DFT results

compound; space group; method; remark; result
Y2GeWO8; I-4; DFT (r2SCAN); -; "Bader volume averaged over Y sites 11.8 Å^3; Bader volume averaged over Ge sites 7.2 Å^3; Bader volume averaged over W sites 9.5 Å^3; Bader volume averaged over O sites 12.9 Å^3"
orthorhombic Cu3SeS; Ama2, no. 40; DFT (r2SCAN); -; "Im ε_inter at ħω = 0.5 eV 28; Im ε_inter at ħω = 0.75 eV 11; Im ε_inter at ħω = 1 eV 6.2; Im ε_inter at ħω = 1.25 eV 3.5; Im ε_inter at ħω = 1.5 eV 2.1; Im ε_inter at ħω = 2 eV 1.0"
CuNiAuO4; Imma; r2SCAN+U; -; Fermi-level DOS including spin-orbit effects 0.34 per eV per atom
rhombohedral gallium germanium telluride; R-3m, no. 166; r2SCAN+rVV10; -; "V_zz(Ga) -7.50 ×10²¹ V/m²; Ga quadrupolar asymmetry parameter η_Q 0.00; magnitude of C_Q(Ga) 31.0 MHz; highest Ga NQR frequency 15.5 MHz; V_zz(Ge) -2.71 ×10²¹ V/m²; Ge quadrupolar asymmetry parameter η_Q 0.00"
cubic Ba8CaB6N12; Pm-3m, no. 221; DFT (r2SCAN); -; K 68.7 GPa
cubic LaYNiCu; F-43m, no. 216; DFT (r2SCAN); -; "wavelength at the reflectance minimum 460 nm; R_min at the reflectivity dip 38 %"
cubic La4Co7Ge6; Im-3m, no. 229; DFT (r2SCAN); -; "J_s 0.037 T; spin polarization of the density of states at the Fermi level 3 %"
Ca3MgAg; P21/m; DFT (r2SCAN); -; elastic tensor component C46 1.6 GPa
cubic AuGaCr4S8; F-43m, no. 216; DFT (r2SCAN); -; bulk elastic modulus 96 GPa
ScPuCl5; C2/c; r2SCAN+rVV10; -; "magnetic moment at the Sc site 0.20 μB; magnetic moment at the Pu site 5.26 μB"
orthorhombic Mg6Ga5Bi; Cmmm, no. 65; DFT (r2SCAN); -; "real part of the dielectric function at 633 nm -15; imaginary part of the relative permittivity at 633 nm 19"
rhombohedral SrCa2Zn2Si2; R-3m, no. 166; r2SCAN+rVV10; -; "Zn quadrupolar asymmetry parameter η_Q 0.00; magnitude of C_Q(Zn) 28.1 MHz; highest Zn NQR frequency 8.43 MHz; V_zz(Si) 0.24 ×10²¹ V/m²; Si quadrupolar asymmetry parameter η_Q 0.00"
cubic TiRuAl2; F-43m, no. 216; r2SCAN shifted to the HSE06 gap; -; "direct contribution to the absorption coefficient at 589 nm 92 per μm; theoretical maximum power conversion efficiency of a 0.5 μm thick solar cell from direct absorption 25.0 %"
LaTaNbGe2; I-4m2; DFT (r2SCAN); metallic, and in good metals electrons carry most of the heat; "B/G ratio 2.18; longitudinal wave velocity 4.69 km/s; transverse sound velocity 2.50 km/s; mean sound velocity v_m 2.80 km/s; Debye characteristic temperature 303 K; minimum phonon thermal conductivity 0.71 W m⁻¹ K⁻¹"
tetragonal KPa2O5F; P4/mmm, no. 123; r2SCAN shifted to the HSE06 gap + spin-orbit coupling; -; "refractive index extrapolated to infinite wavelength 1.83; optical permittivity ε_opt 3.35; index of refraction at 589 nm 1.86; birefringence in the long-wavelength limit 0.132; birefringence at 589 nm 0.142; reciprocal dispersive power 35"
monoclinic Sc7Ru3; C2/m, no. 12; DFT (r2SCAN); -; "absorption cross section per unit volume of a small sphere in water from 400 to 700 nm 12 μm²/μm³; absorption cross section per unit volume of a small sphere in water from 700 to 1350 nm 4.1 μm²/μm³"